Calculated properties

## FeMn intermetallic [Pm3̄m], (110) slab, 5.9 Å film
MEAM (force field) results
γ_surf: 1.9 J/m2